formula, symmetry, theory, density of electronic states g(E) within roughly 0.4 eV on either side of the Fermi level [states/eV per atom]
Pd5Au, #123, DFT (PBEsol), 1.473